DFT results

When the tungsten recoil atom in WS2 (2H polytype, coordinated by 6 S, 150-atom supercell, T = 0 K, r2SCAN+rVV10 lattice parameters, recoil direction about 3° from [-1010] and 38° from the direction to a bonded neighbor, impact parameter 1.5 Å with the S atom 1.9 Å ahead) is calculated with r2SCAN molecular dynamics, the peak displacement of the struck atom (6.91 eV recoil) is 0.83 angstrom, the peak displacement of the struck atom (11.9 eV recoil) is 1.15 angstrom, the peak displacement of the struck atom (17.2 eV recoil) is 1.39 angstrom, the peak displacement of the struck atom (24.8 eV recoil) is 1.66 angstrom, the peak displacement of the struck atom (29.7 eV recoil) is 2.40 angstrom and the peak displacement of the struck atom (35.7 eV recoil) is 4.07 angstrom.

When the aluminum recoil atom in AlAs (F-43m, No. 216) ([1 1 0.17] knock-on in a 144-atom cell at 0 K, 4-fold coordinated by As, launched 28° from the vector to a bonded neighbour, initial line of flight passing 0.5 Å from the Al atom 4.0 Å ahead) is calculated with r2SCAN molecular dynamics, the peak displacement of the struck atom (6.91 eV recoil) is 2.18 angstrom, the peak displacement of the struck atom (8.29 eV recoil) is 2.46 angstrom, the peak displacement of the struck atom (9.95 eV recoil) is 2.66 angstrom, the peak displacement of the struck atom (11.9 eV recoil) is 2.88 angstrom, the peak displacement of the struck atom (14.3 eV recoil) is 3.19 angstrom and the peak displacement of the struck atom (15.7 eV recoil) is 3.49 angstrom.